{"formula": "elementary step RuF₅(ads) → RuF₄(ads) + F(ads) on CsCl-structured RuSi(110) terminated by both Ru and Si, at N(CH₃)₂ precoverage of 3.1 nm⁻²", "case": "surface cell area 0.97 nm²", "xc": "r²SCAN+rVV10//rev-vdW-DF2", "remark": "the same calculation in rev-vdW-DF2 missed its lab check on clean surfaces' barriers; the saddle has no imaginary mode on a rigid slab", "saddle-point energy with respect to the gaseous reactant [eV]": -4.53}
{"formula": "gas-phase ion-pair formation e⁻ + YH(OEt)2 → YH(OEt)⁺ + OEt⁻ + e⁻", "xc": "CCSD(T)//ωB97X-D3(BJ)", "remark": "not checked against measurements", "thermodynamic threshold energy at 0 K [eV]": 9.08}
{"formula": "2H-MoS2 (P63/mmc) with Hf on 4.17% of the Mo sites (7.7×10²⁰ cm⁻³)", "case": "bulk layered crystal, periodic array of neutral dopants, at the undoped r2SCAN+rVV10 lattice, no spin-orbit coupling", "xc": "HSE06 on r²SCAN+rVV10 geometries", "remark": "not checked against measurements", "doping-induced conduction band edge shift (aligned at the host cores) [eV]": 0.046, "spectral weight PKm(k) of the conduction band edge state [%]": 95, "projection of the CBM state onto Hf [%]": 0.3}
{"formula": "reaction Rh(EtCp)(cod)* → Rh(cyclo[C(CHCH3)CHCHCHCH])(cod)* + H* on Rh(111) precovered with 5.7 CO per nm²", "case": "1.57 nm² cell, cod: 1,5-cyclooctadiene", "xc": "r²SCAN+rVV10//rev-vdW-DF2", "remark": "the same calculation in rev-vdW-DF2 missed its lab check on clean surfaces' barriers; any barrier to entering the layer is left out; the slab's lower magnetic state isn't used", "saddle-point energy with respect to the gaseous reactant [eV]": -2.83}
{"formula": "Si", "sg": "P63/mmc", "case": "V on Si's site at the I3 (T2) stacking fault on (0001), charge +1", "xc": "DFT-r2SCAN", "remark": "the charge may not stay on the guest; the cell has no gap, so the charge may not stay on the guest", "vanadium Bader net charge at the nearest site to the fault plane [e]": 0.92, "nearest-neighbor distance of V on the site nearest the fault plane [angstrom]": 2.426, "QTAIM charge of V at a site remote from the fault [e]": 0.93, "dNN(V) far from the fault [angstrom]": 2.431}
{"formula": "Co(acac)2 adsorbed on Si-terminated CoSi2(111) precovered with 6.1 Co per nm²", "case": "1.49 nm² cell, acac: acetylacetonate", "xc": "optB88-vdW//rev-vdW-DF2", "remark": "the same calculation in rev-vdW-DF2 missed its lab check on clean surfaces", "energy of adsorption (negative = exothermic) [eV]": -3.31, "change in adsorbate binding energy from the clean surface (positive = weakened, negative = strengthened) [eV]": -1.32}
{"formula": "zinc-blende InP", "sg": "F4̄3m", "case": "C substituting for In (C_In)", "xc": "DFT-HSE06", "remark": "unreliable, as a larger cell changes the relaxation energy greatly; this method missed its lab check on levels", "Franck-Condon shift dFC for capture of a hole by a center of charge 0 [eV]": 0.43}
{"formula": "Ga–As bond oxidation in GaCl₂(H₂O)-AsH₂ (GaAs cluster model) by aqueous Br₂", "case": "3 additional explicit water molecules, 1 M etchant, stepwise oxidation", "xc": "r²SCAN-D4/SMD//B3LYP-D4", "remark": "this method missed its lab check; the metal has fewer neighbors than in many solids, so may react far more easily than its film; the metal may hold too few waters; ωB97M-V's barriers on metals are below measured ones", "Gibbs free energy barrier at 25 °C (largest rise from the reactants or any preceding minimum) [kJ/mol]": 11.0, "log10 of the Eyring rate constant per bond (s⁻¹) at 25 °C and 1 M etchant": 10.9}
{"formula": "interfacial Co at coincident Mo(110)/3C-SiC(111) (Si-terminated)", "case": "0.84 nm² of interface per solute atom, surface cell ratio 6:5, relative rotation 19.5°, residual SiC strain 2.3% / 0.2%", "xc": "RPBE", "remark": "not checked against measurements; an idealized interface, with no sites tried inside the SiC", "ΔE_seg for the most stable segregation site, bulk Mo substitutional reference (negative = attractive) [eV]": -0.54}
{"formula": "Mg:Hf₀.₇₅Zr₀.₂₅O₂ in the antipolar Pbca phase, 3.12 cation% Mg, with compensating V_O on 1.56% of O sites", "case": "no applied stress, one SQS realization with cell contents Hf₂₃Zr₈MgO₆₃", "xc": "DFT-PBEsol", "remark": "not checked against measurements", "pseudocubic lattice parameter, shortest axis [angstrom]": 4.997, "intermediate pseudocubic lattice parameter [angstrom]": 5.064, "longest pseudocubic lattice constant [angstrom]": 5.219}
{"formula": "an antiparallel bilayer of CdCl2 on SnSe2 sliding from AbC AcB to AbC BaC stacking", "case": "sites lettered from the bottom, anions in capitals, strained to a common lattice", "xc": "HSE06-D3(BJ) on r²SCAN+rVV10 geometries", "remark": "not checked against measurements", "change in the electrostatic potential jump, upper minus lower vacuum [mV]": 7.9, "half the magnitude of the change in 2D out-of-plane polarization on switching [pC/m]": 0.035}
{"formula": "hexagonal La₂O₃", "case": "Sr–F complex (Sr_La–F_O), charge +1, spin 1/2, on the O site with 6 La at a mean 2.73 Å, about C1 symmetry, nucleus: O with 4 La at 2.36 to 2.52 Å, 2.98 Å from the atom with the most spin", "xc": "DD-PBE0 on HSE06 geometries", "remark": "a lower, rearranged state exists", "¹⁷O isotropic hyperfine coupling constant [MHz]": -5.94, "¹⁷O anisotropic hfi parameter (A∥ − a)/2 [MHz]": -9.25, "¹⁷O quadrupole coupling constant [MHz]": -1.52, "net spin within the atom's Voronoi cell [electrons]": 0.053}